Calculated properties

Experimentally, unstrained AgGaS2 (phase not stated) has a band gap of 2.7 eV (single crystal, approximate). Calculations on silver gallium disulfide [R3m] (fixed AgAlS₂ cell) with HSEsol yield a calculated band-gap energy of 1.49 eV. Calculations on C2F6Se [P21/m] (at 3 GPa) with r2SCAN0 yield a calculated band-gap energy of 5.37 eV. Calculations on ZrSnPt3Se10 [P3m1] (+0.8% biaxial strain in the (0001) plane) with HSE06+D3(BJ) yield a calculated band-gap energy of 0.00 eV. Calculations on Zr₂TaC [Cmmm] with r²SCAN yield a calculated band-gap energy of 0.00 eV. With PBEsol+DMFT, we obtain for PdPt₄MgSb [P4/mmm] a calculated band-gap energy of 0.00 eV. With TASK, we obtain for CuLiPb₂S₂F₂ [P4̄m2] ((001) biaxial strain, ε∥ = -3.6%, ε⊥ = 0) a calculated band-gap energy of 2.13 eV. With r²SCAN, we obtain for antiperovskite SnBa₃O [Pm3̄m] (+2.4% biaxial strain parallel to (110)) a calculated band-gap energy of 0.00 eV. Calculations on ordered SnPbS₀.₅Se₁.₅ [P3m1] with HSE06 yield a calculated band-gap energy of 1.32 eV. Calculations on ZrSi2O6 [C222] (at 5 GPa) with r2SCAN0 yield a calculated band-gap energy of 7.76 eV. Experimentally, AgInSe2 (chalcopyrite, I-42d) has a band gap of 1.24 eV. Calculations on AISe [Ama2] with PBEsol yield a calculated band-gap energy of 0.00 eV. With HSE06, we obtain for Hf₂CS [P6₃/mmc] (fixed Hf₂CSe cell) a calculated band-gap energy of 0.00 eV. With HSE06, we obtain for Rb2SBr4 [I4/mmm] (+4.5% shear strain between [100] and [001]) a calculated band-gap energy of 3.13 eV. With HSE06, we obtain for PbMgBa₆O₂ [Fm3̄m] ((001) biaxial strain, ε∥ = +2%, ε⊥ = 0) a calculated band-gap energy of 0.00 eV. Calculations on ordered NbMo₀.₅W₀.₅S₃Se [P1] (-3% biaxial strain parallel to (001)) with r2SCAN-L yield a calculated band-gap energy of 0.00 eV. With OFR2, we obtain for In₂Al₄As₅Bi [P3m1] (remark: doubtful: the gap is so narrow that the bands may be crossed or inverted) a calculated band-gap energy of 0.05 eV. Calculations on Ir₃HfY₂ [P4/mmm] with HSE06 yield a calculated band-gap energy of 0.00 eV.